First-principles data

formula, space group, case, functional, remark, result
4H-SiC, -, "Si-site Ru (RuSi), polytype 4H, h site of the Si sublattice, defect charge +1, spin moment 1 μB, 1×10²⁰ defects per cm³, excluding scattering by free carriers", HSE06 (partly with r2SCAN force constants) + T-matrix and Boltzmann transport, "the same calculation in r2SCAN missed its lab check on dopants that give free carriers; the defect's scattering is probably a little low; leaves out scattering by the defect's spin or reorientation; rough, as its electronic state depends on the k-points; the force constants are rough", average phonon-defect scattering rate at 2 THz 0.86 ns⁻¹; average phonon-defect scattering rate at 3 THz 9.5 ns⁻¹; average phonon-defect scattering rate at 4 THz 250 ns⁻¹; average phonon-defect scattering rate at 6 THz 160 ns⁻¹; average phonon-defect scattering rate at 8 THz 75 ns⁻¹; average phonon-defect scattering rate at 12 THz 88 ns⁻¹
CH3CH2CH2N(CH3)CH3 adsorbed on Al-terminated Ni2Al3(10-11), -, -, optB88-vdW//rev-vdW-DF2, the same calculation in rev-vdW-DF2 missed its lab check on binding energies, free energy of adsorption with harmonic vibrational contributions at 200 °C and 10 Pa 0.17 eV; free energy of adsorption with harmonic vibrational contributions at 300 °C and 10 Pa 0.44 eV; free energy of adsorption with harmonic vibrational contributions at 400 °C and 10 Pa 0.70 eV
NbC, Fm-3m, Os on Nb's site, r2SCAN meta-GGA, not checked against measurements, solution energy of Os relative to bulk Os and bulk Nb 3.81 eV
monoclinic ZrO₂, -, "Zr-site Ga (GaZr), charge 0, spin 1/2, about C1 symmetry, nucleus: O with 3 Zr at 2.05 to 2.20 Å, 2.73 Å from the atom with the most spin", HSE06 hybrid DFT, "a lower, rearranged state exists", smallest-magnitude principal value of the ¹⁷O hyperfine tensor -1.69 MHz; ¹⁷O HFC principal value Aii (second largest in magnitude) -2.07 MHz; ¹⁷O HFC principal value Aii (greatest in magnitude) -26.5 MHz; core contribution to the ¹⁷O Fermi contact term 6.82 MHz
diffusion of the Si vacancy along the coincidence interface of tetragonal MoSi2(110) with N-terminated wurtzite AlN(000-1), -, "matched at 4:9 surface cells, rotated by 0.1°, AlN strained by -2.8% and -3.1%", GGA-PBEsol, the same calculation in r2SCAN missed its lab check; an idealized interface, defect segregation energy with respect to bulk MoSi₂ (negative = bound) -0.76 eV
isolated Mg adatom at the A-type step (square microfacet) of Al(111), -, -, transition-state theory on r2SCAN+rVV10, this method missed its lab check on barriers, hopping rate per path for step descent at 25 °C 7.7e+08 s⁻¹; hopping rate per path for step descent at 100 °C 3.9e+09 s⁻¹; hopping rate per path for step descent at 250 °C 2.5e+10 s⁻¹; hopping rate per path for step descent at 400 °C 6.8e+10 s⁻¹
monoclinic HfO2, P21/c, "Ba on Hf's site next to interstitial Cu, charge -3, atom: O with 1 Cu at 1.98 Å, 2 Hf at 2.03 to 2.11 Å, 1 O at 2.55 Å and 1 Ba at 2.59 Å, 2.0 Å from the defect", PBEsol ΔSCF on r2SCAN geometries, such values missed their lab check, O 1s BE shift referenced to the same crystallographic site in the pristine host -1.15 eV; O 1s core-level shift with respect to the site-averaged pristine bulk value -1.39 eV
CaF2, Fm-3m, "vacancy of Ca next to interstitial H, charge -1, C2v symmetry, local vibrational mode: the 3rd highest of 4, a bend or wag of H across its bonds to F and F", r2SCAN meta-GGA, -, fractional contribution of the defect's hydrogen atom to the kinetic energy of the mode 0.96; angle between ⟨110⟩ and the displacement of the defect H atom 1 degrees
"Si(100)-(2×1), with one H on each dimer atom", -, "band of the rock of CH3 bonded to Al (the higher in wavenumber of 2 such; one mode per cell) at the reacting site after the step Si-H* + AlMe3 → Si-AlMe2* + CH4, 1.2 nm² cell", rev-vdW-DF2, the product may have lower forms, vibrational frequency in the harmonic approximation 716 cm-1
NO/bixbyite-In₂O₃(111) (clean surface), -, "coverage 0.56 × 10¹⁴ cm⁻², molecular state", r2SCAN+rVV10, "not checked against measurements; a self-trapped state could be lower; the gap nearly closes, so it's sensitive to the cell and method", adsorption energy E_ads (negative = exothermic) -0.81 eV
single aluminum vacancy near the interface of fully strained Al₀.₅Ga₀.₅N on (0001)-oriented GaN, -, "1.0 Å into the Al₀.₅Ga₀.₅N from interface 2, the N-face (000-1) of GaN against Al₀.₅Ga₀.₅N, site bonded to 4 N", TASK, one site in one model; the defect moves or rebonds away from this site; not converged with the cell's size; the same calculation in HSE06 missed its lab check, +3/0 CTL relative to the GaN VBM 0.03 eV
V_O near the interfaces of a ZrO₂/SiO₂ bilayer on Si(001), -, "within amorphous SiO₂, 1.7 Å from interface 3 (second SiO₂/ZrO₂ boundary), 2 Si neighbours at the site", r2SCAN meta-GGA, one site in one model; one charge is only metastable; the same calculation in HSE06 missed its lab check, (+1/0) charge transition level above the Si VBM -1.17 eV
"In-Ga-Zn oxide (amorphous, 1:4:1 metal atomic ratio)", -, "O atom (bonded to 2 Ga and 1 Zn; to 2 Ga and 2 Zn without the defect; 3.77 Å from the defect) at interstitial H (charge -1; as H on metal; nearest metals Zn at 1.8 Å, In at 1.9 Å, Ga at 2.9 Å, Zn at 2.9 Å and In at 3.1 Å)", r2SCAN meta-GGA, "not checked against measurements; a learned potential made the glass; usually not the lowest form at this charge; without the cell's charged background, about 0.2 eV higher per unit of positive charge; with the core hole its sign may differ", initial-state O 1s binding energy relative to the average for oxygen in the defect-free film 0.08 eV; change in the atom's initial-state O 1s binding energy on introducing the defect -0.26 eV
"fluorinated monoclinic ZrO2(-111), with 18.0 F per nm²", -, "reaction Zr* + 4 F* + 2 NH3(g) → Zr vacancy + ZrF4(NH3)2(g) at a top Zr atom (originally bonded to 6 F; already out on the surface, 6.4 Å from its lattice site), in a rebuilt form of the surface, 1.33 nm² cell", RPBE//r2SCAN+rVV10, "not checked against measurements; the last uptake includes an O atom's return to its site; the surface has many rebuilt forms, and lower ones may exist; the surface is metastable, as it has a lower form", net reaction energy per atom removed -0.24 eV
O vacancy with added N near the Al₂SiO₅/GaN(0001) interface, -, depth 0.8 Å in a-Al₂SiO₅ from interface 1 with the Ga face (0001) of GaN, HSE06 hybrid DFT, one site in one model, "total spin magnetisation in charge state -1 0.00 μB; d(N–Al), shortest bond of the N atom, q = -1 1.778 angstrom; IAO charge on the nitrogen atom (q = -1) -1.09 e"
bare rutile TiO2(110), -, "ordered monolayer of the thiol C7H8S (R-SH → RS* + H*, R = benzyl, H* on a surface anion), 2.61 molecules per nm², 1 per cell", rev-vdW-DF2, not checked against measurements; sensitive to the slab's thickness, "per-molecule reaction energy ΔEr (from the uncoated surface and gaseous reactant, ΔEr < 0 favorable) -1.14 eV; ΔE_rxn per unit area (vs uncoated surface + gas, negative if exothermic) -3.0 eV/nm²"
"In-Ga-Zn oxide (amorphous, 2:1:3 metal atomic ratio)", -, "O atom (bonded to 1 Ga and 2 Zn; 3.69 Å from the defect) at an O vacancy (charge 0; the missing O was bonded to 1 In, 1 Ga and 1 Zn; nearest metals Ga at 1.7 Å, Zn at 1.7 Å, In at 2.2 Å, In at 3.0 Å and Zn at 3.3 Å)", LAK on r2SCAN geometries, such values missed their lab check; a learned potential made the glass, electric quadrupole coupling constant C_Q of the O-17 nucleus 4.61 MHz
"In-Ga-Zn oxide (amorphous, 1:1:4 metal atomic ratio)", -, "O atom (bonded to 1 In and 3 Zn; to 2 In and 2 Zn without the defect; 3.28 Å from the defect) at an O vacancy (charge +2; the missing O was bonded to 2 In and 2 Zn; nearest metals Zn at 2.2 Å, Zn at 2.2 Å, Ga at 2.7 Å, In at 2.8 Å and In at 2.9 Å)", r2SCAN meta-GGA, such values missed their lab check; a learned potential made the glass, electric quadrupole coupling constant C_Q of the O-17 nucleus -3.42 MHz; asymmetry parameter η of the electric field gradient tensor 0.54
interstitial O near the interface of Hf0.5Zr0.5O2/SiO2 on Si(001), -, "1.5 Å into the amorphous SiO2 from interface 2, the first interface of SiO2 with Hf0.5Zr0.5O2, bonded to 1 O + 1 Si at charge 0, bonded to 2 Si at charge -2", r2SCAN meta-GGA, one site in one model; one charge is only metastable; not converged with the cell's size; the same calculation in HSE06 missed its lab check, (0/-2) charge transition level above the Si VBM -1.03 eV
In-O hydrolysis step in acidic wet etching of In₂O₃ (modeled by the InCl₂(H₂O)-OIn(OH)₂(H₂O) cluster) with aqueous H₃O⁺, -, "hydrolysis reaction, 3 additional explicit waters, etchant concentration 1 mol/L", ωB97M-V/C-PCM//B3LYP-D4, "this method missed its lab check; includes the metal's uptake of water; the metal may hold too few waters; forms with a further bridge, which can be much lower, were left out", "G_rel of the reactant complex (RC) at 25 °C, with the infinitely separated reactants set to zero -113.4 kJ mol⁻¹; Gibbs free energy of activation for In–O bond cleavage at 25 °C relative to the separated reactants -69.8 kJ mol⁻¹; G_rel of the product complex (25 °C, reference: infinitely separated reactants) -55.0 kJ mol⁻¹"
bare Ir(111) substrate, -, "ordered monolayer of the sulfonic acid C8H18O3S (R-SO3H → RSO3* + ½ H2, R = octyl), packing density 3.93 molecules/nm², 1 per supercell", r2SCAN+rVV10 on rev-vdW-DF2 geometries, not checked against measurements, bare-substrate work function 5.64 eV
"solution-phase oxidation by ClO⁻ of the Si–Ge linkage in Si(GeH₃)₃–GeH₃ (a cluster mimicking SiGe, with water as solvent)", -, "3 extra explicit waters, c(etchant) = 1 mol/L, oxidation in one step", r2SCAN-D4/SMD//B3LYP-D4, this method missed its lab check, "G_rel of the reactant complex (RC) at 25 °C, with the infinitely separated reactants set to zero 26.5 kJ mol⁻¹; Gibbs energy of the transition state relative to the separated reactants (Si-O forms, Ge-O forms, Si-Ge breaks and O-Cl breaks, 25 °C) 42.5 kJ/mol; G_rel of the product complex (25 °C, reference: infinitely separated reactants) -341.5 kJ mol⁻¹"
cell of 16 SrO formula units in the NaCl structure with 1 Be substituting for Sr, -, "space group R3m, zero stress, pseudocubic axes with a ≤ b ≤ c", GGA-PBEsol, not checked against measurements; includes local shifts around the defects, mean Sr polar displacement ⟨ua⟩ 0.039 angstrom; mean polar off-centring of strontium along the b axis 0.039 angstrom; mean polar displacement Δ_Sr along c 0.039 angstrom; point-charge polarization with formal ionic charges 13.4 μC/cm²
"SiGe etching by aqueous HF₂⁻ plus NH₄⁺ (cluster SiH₂(OH)-GeH₃, Si-Ge bond broken)", -, "1 M pre-complexed etchant, +3 explicit H2O, associative route", LC-ωPBE-D3(BJ)/SMD//B3LYP-D4, this method missed its lab check; the change with temperature is unreliable; ωB97M-V's barriers for Ge and SiGe are far above those from measured etch rates, log10(k_Eyring/s⁻¹) per bond at 80 °C with 1 mol/L pre-associated etchant 1.2
V_Si + 3 H near the Si₄O₅N₂/Si(001) interface, -, distance from interface 1 into the Si: 3.4 Å, HISS, one site in one model; the same calculation in HSE06 missed its lab check, (+1/0) charge transition level above the Si VBM 0.20 eV; (0/-1) charge transition level above the Si VBM 1.26 eV
a bilayer of SnSSe (S-Sn-Se from the bottom) on PtSe2 with its upper layer shifted 7/12 of the cell's long diagonal from AbC CaB stacking, -, "sites lettered from the bottom, anions in capitals, strained to a common lattice, AbC AbC is at 1/3", r2SCAN+rVV10, not checked against measurements, ΔE relative to AbC AbC stacking 10.69 meV per unit cell; interlayer separation measured between the facing planes of atoms 3.096 angstrom; potential step (top vacuum minus bottom vacuum) 296.2 mV
monoclinic HfO2(001) on amorphous SiO2, -, O atom (bonded to 2 Hf at 1.95 to 1.97 Å with an angle of 112°; 4.5 Å from the defect's centre; 0.3 Å into the monoclinic HfO2 from the interface) at interstitial H (charge -1; 4.1 Å into the amorphous SiO2 from the interface) in a stack, PBEsol ΔSCF on HSE06 geometries, atoms' shifts narrowly missed their lab check; one small model of the interface, ΔEB(O 1s) relative to the average inside defect-free monoclinic HfO₂ -1.34 eV; initial-state O 1s binding-energy shift with respect to the mean peak position inside the monoclinic HfO₂ without the defect -1.36 eV; final-state contribution to the O 1s core-level shift relative to the average line inside defect-free monoclinic HfO₂ 0.02 eV
Hf on Ni's site in amorphous Ni50Zr50, -, mean over sites, PBEsol on r2SCAN geometries, the same calculation in r2SCAN missed its lab check; a learned potential made the glass; some hops differ from the host atom's; only 1 site gave a value; sites were chosen for an easy hop of the host's atom, activation energy offset from nickel self-diffusion by vacancy hopping (migration energy difference minus vacancy binding energy) -0.51 eV
aqueous cleavage of the Si-N bond of Si(NHSiH₃)(NH₂)₂-NHSiH₃ (a cluster model of silicon nitride) by the HO₂⁻ anion with its O-O bond intact, -, "with 3 extra explicit water molecules and 1 M etchant, via an associative route", PBE0-D3(BJ)/SMD//B3LYP-D4, this method missed its lab check; ωB97M-V's Si-N barriers are far below those from measured etch rates, Gibbs free energy barrier at 25 °C (largest rise from the reactants or any preceding minimum) 50.3 kJ mol⁻¹; log10 of the per-bond transition state theory rate in s⁻¹ at 25 °C in 1 M etchant 4.0
reaction SiH2I2* → SiH2I* + I* on Si-terminated IrSi(011) (axes b < a < c) precovered with 8.3 I per nm², -, slab cell with a surface area of 1.57 nm², r2SCAN+rVV10//rev-vdW-DF2, "not checked against measurements; the layer rearranges into a higher form than its reference, and a lower one may exist; an adsorbed state may be short-lived", ΔE_rxn (species adsorbed separately) 1.12 eV
the gas-phase ion-pair formation e⁻ + HfBr(NMe2)2 → HfBr(NMe2)⁻ + NMe2⁺ (rearranged) + e⁻, -, -, PBE0-D3(BJ)//ωB97X-D3(BJ), not checked against measurements, thermodynamic threshold (T = 0 K) 9.14 eV
"RuCl₄ + SiHCl₃ → Ru(SiCl₃)Cl₃ + HCl (silylation, gas phase)", -, -, ωB97X-D3(BJ), a ground state's spin is unsure, first reactant's reacting Ru–Cl bond length 2.16 angstrom; Mayer bond order of the first reactant's reacting ruthenium–chlorine bond 1.10; Hirshfeld partial charge on the Ru atom of the first reactant 0.51 e